With PET-MAD-S 1.6+D3(BJ) (machine-learned potential), we obtain for BiSb3Se2Te4 in Cm (uniaxial strain ε = +0.75% along [010]) a strain energy Es of 0.262 meV atom⁻¹ and a uniaxial stress σ (positive in tension) of 0.346 GPa.
Calculations on PdCo2NiSi8 in C2/m with r2SCAN yield an electronic density of states near the Fermi level (within about 0.4 eV) of 0.181 states/eV per atom.
With SevenNet-0 (machine-learned potential), we obtain for TaNb5N6 in Cm a mean atomic volume of 11 A^3/atom.
Calculations on NbTi3O8 in Pmm2 (+6.75% shear strain between [010] and [100]) with PBEsol yield a calculated E_gap of 0.0 eV.
With MACE-MPA-0 (machine-learned potential), we obtain for TaMoIr3Co3 in Amm2 (+1.5% biaxial strain in the (010) plane) a mean atomic volume of 14 A^3/atom.
With LDA, we obtain for Sc2YN3 in P-3m1 (+1% biaxial strain parallel to (0001), zero out-of-plane strain) a calculated E_gap of 0.0 eV.
Calculations on SnTi3S8 in P-4 with r2SCAN yield a me* of 1.54 m₀.
Calculations on Ga7Te10 in R32 (at 6 GPa) with LDA yield a me* of 0.31 m₀.
Calculations on Pb2ZrTiO6 (lead zirconate titanate 50/50) in P4mm with PBEsol yield a mean atomic volume of 14 A^3/atom.
Calculations on ordered Cd0.25Zn0.75O in Pm (uniaxial strain ε = +1% along [010]) with MACE-MPA-0 (machine-learned potential) yield a strain energy Es of 0.393 meV atom⁻¹ and a uniaxial stress σ (positive in tension) of 0.931 GPa.
Calculations on TaNbV2O10 in Pm (+2.4% biaxial strain in the (100) plane) with AM05 yield a calculated minimum direct energy gap of 1.719 eV.
Calculations on a freestanding sheet of ZrTe2O8 with r2SCAN (remark: doubtful: it includes the strain energy of another functional's geometry) yield a formation energy per atom of -1.5 eV/atom.
Calculations on ordered Sc0.5In0.5N in P-3m1 with HSE06 (remark: doubtful: it includes the strain energy of another functional's geometry) yield a relative energy vs. P3m1 ordering of -6.450 meV atom⁻¹.
With PET-OMat-S (machine-learned potential), we obtain for ordered Ta1.5Nb0.5O5 in Cm a mean atomic volume of 14 A^3/atom.
With r2SCAN, we obtain for Ge6SSe3Te2 in C2/m (at 3 GPa) a calculated E_gap of 0.0 eV.
With GW (G0W0@LDA), we obtain for tetragonal BiOI in P4/nmm a calculated E_gap of 2.6 eV. Experiment gives it a band gap of 1.73 eV.
With GW (G0W0@PBE), we obtain for WO3 (tungstia) in Pm-3m (uniaxial strain ε = -3% along [001]) a calculated minimum direct energy gap of 2.040 eV. As measured, unstrained WO3 (P21/c) has a smallest direct gap of 3.5 eV (direct optical gap, photoelectrochemical).
Calculations on GeSi2N4 in Cc with PBEsol (remark: doubtful) yield a formation energy per atom of -0.8 eV/atom.
Calculations on Mo3Sb7 (trimolybdenum heptaantimonide) in Im-3m (uniaxial strain ε = +0.5% along [111]) with PBEsol yield an electronic density of states near the Fermi level (within about 0.4 eV) of 0.839 states/eV per atom, a strain energy Es of 0.279 meV atom⁻¹ and a uniaxial stress σ (positive in tension) of 0.865 GPa.
Calculations on ordered Sn0.5Ge0.5Se2 in I-4 with PBE (remark: without LO-TO splitting) yield an ω_max(Γ) of 269 cm⁻¹.
Calculations on MnMg2S3 in I-4m2 with r2SCAN+rVV10 yield a largest local spin magnetic moment μ_spin of 4.041 μ_B.
Calculations on ZrGeSi2O8 in C2 with MACE-MPA-0 (machine-learned potential) yield a mean atomic volume of 17 A^3/atom.
With r2SCAN, we obtain for InAlO3 in I4/mcm a calculated E_gap of 1.2 eV.
With PBE, we obtain for ScMn5Sn2C2 in I4/mmm an electronic density of states near the Fermi level (within about 0.2 eV) of 0.969 states/eV per atom, a spin polarization near the Fermi level of -22.11 % and a largest local spin magnetic moment μ_spin of 3.009 μ_B.